Computed values

crystal & space group & case & method & calculated band gap [eV] \\
\hline
In3GaN2As2 & P3m1 & - & rev-vdW-DF2 & 0.00 \\
rubidium bisulfide & R3m & - & HSEsol & 4.06 \\
Zr2CO & P4mm & on the lattice of Zr2CN & SCAN & 0.00 \\
ZnN2F2 & C2/m & at 2 GPa & HSE06+D3(BJ) & 7.50 \\
CsMg3ZnPAs2 & Pmm2 & - & SCAN0 & 2.66 \\
SnSi6C & P-42m & +2.4% biaxial strain in the (001) plane & MS2 & 0.00 \\
Heusler NbCo2Al & Fm-3m & - & PBEsol+SOC & 0.00 \\
BaMgRh2N2 & P4/mmm & - & DFT (r2SCAN) & 0.00 \\